Computed values

- In4AlP4Sb (Cm): TPSS (remark: doubtful: it includes the strain energy of another functional's geometry) energy of formation -0.21 eV per atom